Simulation summary

MS-PBEl gives H substituting for O in ceria (CeO2) [Fm-3m] (1 in 32) (remark: doubtful: it includes the strain energy of another functional's geometry) a substitution energy of 3.2 eV. LDA (VWN) gives the (100) surface of UWC2 [Pnma] (11.2 Å film) an average DOS within approximately ±0.2 eV of the Fermi level of 1.236 states/eV per atom. BEEF-vdW gives ScIr2Ga4 [R-3m] an average DOS within approximately ±0.4 eV of the Fermi level of 0.452 states/eV per atom. GGA-PBEsol gives the (111) surface of VRu3 [Pm-3m] (13.0 Å film) a work function φ of 4.9 eV. GGA-PBEsol predicts that a neutral Ge-on-Cu antisite (12-fold site) in Cu4Ti3Ge2 [P31m, #157] (27-atom simulation cell) has an average DOS within approximately ±0.4 eV of the Fermi level of 0.587 states/eV per atom. MS0 gives a neutral vacancy on the N sublattice in anti-ReO3-type Na3N (in the nitrogen-rich limit, using a cell of 32 atoms) a defect formation energy of -0.4 eV. HSE06 predicts that the (010) facet of Cu5Pt7 [C2/m, #12] (12.1 Å thick film) has a work function φ of 4.9 eV. r2SCAN+SOC predicts that a W-on-Sc substitution in Sc6Si2C [Fm-3m, #225] (1 out of 24) has an average DOS within approximately ±0.4 eV of the Fermi level of 0.832 states/eV per atom. GGA-PBEsol gives a (100)-oriented film of CuAg8 (t_film ≈ 9 Å, surface ∥ parent {731}_cubic, outermost Ag → Zn) an average DOS within approximately ±0.2 eV of the Fermi level of 0.282 states/eV per atom. PET-OMat-S (machine-learned potential) gives CuCrSnSe4 [Imma] a V/N of 23 Å³/atom. MACE-MPA-0 (machine-learned potential) gives a neutral vacancy on the O sublattice (site 1 of 4) in In3GeO6 [Cmc2_1, #36] (40 atoms per supercell, pure elements as reference) (remark: doubtful) a defect formation energy of 2.4 eV. BEEF-vdW gives InPd3 [Pm-3m, #221] an average DOS within approximately ±0.4 eV of the Fermi level of 0.798 states/eV per atom.